First-principles data

With PW91, we obtain for rhombohedral Na<sub>2</sub>NbBiO<sub>6</sub> (#148) a calculated min. direct gap of 1.591 eV.